DFT results

MACE-MPA-0 (machine-learned potential) run on SrBi2Se6 (P-31m) (remark: without LO-TO splitting) finished: highest zone-center phonon = 165 cm⁻¹
DFT-r2SCAN run on rhombohedral Ag2CaPbBr6 (R3, No. 146), on the lattice of Na2CaPbBr6 (remark: without LO-TO splitting) finished: highest zone-center phonon = 166 cm⁻¹
rVV10 run on orthorhombic sulfuryl dichloride (SO2Cl2) (Fdd2, No. 43), at 6 GPa (remark: without LO-TO splitting) finished: highest zone-center phonon = 1340 cm⁻¹
DFT-HSE06 run on hexagonal Ti6BSb2 (P-62m, No. 189) (remark: without LO-TO splitting) finished: highest zone-center phonon = 579 cm⁻¹
DFT-PBEsol run on orthorhombic Al2PBi (Pmc2_1, No. 26) (remark: without LO-TO splitting) finished: highest zone-center phonon = 419 cm⁻¹
SevenNet-l3i5 (machine-learned potential) run on orthorhombic Sr2AgAuCu2Si4 (C222, No. 21) (remark: without LO-TO splitting) finished: highest zone-center phonon = 343 cm⁻¹
MACE-MPA-0 (machine-learned potential) run on ZrSn2 (Cmcm) (remark: without LO-TO splitting) finished: highest zone-center phonon = 194 cm⁻¹
DFT-r2SCAN run on MnAlSn (Pnma), +0.8% biaxial strain in the (001) plane (remark: without LO-TO splitting) finished: highest zone-center phonon = 386 cm⁻¹